First-principles data

triclinic PaPuV2O8 (protactinium plutonium vanadium oxide) (P1) / DFT (r2SCAN) / site moments (Pa): 0.11 μB / site moments (Pu): 3.77 μB